Formula, System, Theory, Remark, Average distance from Ga to its nearest neighbors [Å], Ga off-center displacement [Å], Magnetic moment per dopant atom [μB], Mean NN distance dNN of the replaced atom (undoped host) [Å]
cubic ZnS (F-43m) doped with Ga on 1.56% of the Zn sites (4.0×10²⁰ cm⁻³), "ordered doping, neutral -43m-symmetry centers, lattice parameters constrained to those of the undoped r2SCAN crystal", r2SCAN, not checked against measurements, 2.454, 0.00, 0.93, 2.334